First-principles data

Boltzmann equation in r²SCAN+rVV10 gives La2YAlTe6 in Cmc21 (temperature: 300) a mean lattice thermal conductivity at 300 K by the Boltzmann equation in r2SCAN of 1.32 W/(m K), a lattice thermal conductivity in its worst direction at 300 K by the Boltzmann equation in r2SCAN of 1.14 W/(m K), a ratio of the best direction's lattice thermal conductivity to the worst's at 300 K by the Boltzmann equation in r2SCAN of 1.26, a mean width of the phonons, as a share of their frequency, at 300 K by the Boltzmann equation in r2SCAN of 1.39 % and a share of the lattice thermal conductivity that is tunnelling between modes at 300 K by the Boltzmann equation in r2SCAN of 9.37 %. HSE06 gives K6Mg3As4S13 in R3c a net magnetic moment of 0.0 μB per atom.